DFT results

compound & space group & system & method & remark & result \\
\hline
second transition state in the aqueous cleavage of the Si-N bond of SiCl(OH)2-NHSiH3 (a cluster model of nitride with leftover Cl) by H3PO4 with H3O⁺ & - & 3 further explicit waters, etchant at 1 mol/L, its parts already together, associative path; at this point: Si-N breaks & ωB97M-V/SMD//B3LYP-D4 & - & Si-N Wiberg bond order (bond to the leaving group) 0.16; intrinsic atomic orbital charge on the central Si 1.76 e; intrinsic atomic orbital charge on the leaving N -0.98 e \\
aminated monoclinic HfO2(001), with 3.8 bridging NH2 and 3.8 bridging OH per nm² & - & W atom (in F5W; bonded to 5 F, and to N and O of the surface) of reacted WF6 (split into F5H2NW (with NH2 from the slab, on Hf and O) and F (on Hf)), coverage 0.95 per nm² & HSE06 ΔSCF on r2SCAN+rVV10 geometries & not checked against measurements; the surface is metastable, as it has a lower form; other products may be lower; less sure, as electrons probably drifted into a level that the hole pulls down; less sure for a transition metal in a compound & core-level W 4f7/2 binding-energy shift (relative to W bonded to 6 F in gaseous WF6) -4.61 eV \\
HfB2 & P6/mmm & AlB2-type structure, in shear on (0001) along [1-100], other stresses relaxed & r2SCAN & past the first instability in r2SCAN & volume change (at 24.5% shear strain) 6.4 %; volume change (at 28% shear strain) 7.9 %; volume change (at 31.5% shear strain) 9.6 % \\
HfO₂ on InGaZnO₄ (both amorphous) & - & O atom (bonded to 1 Ga at 1.85 Å, 1 Zn at 1.96 Å and 1 In at 2.15 Å; 2.6 Å from the defect's centre; 5.2 Å into the amorphous InGaZnO4 from the interface) at an O vacancy (charge 0; 6.3 Å into the amorphous InGaZnO4 from the interface) in a stack & HSE06 & one small model of the interface; includes a wider rearrangement of the stack & intrinsic-atomic-orbital (IAO) charge of O (ground state) -0.91 e \\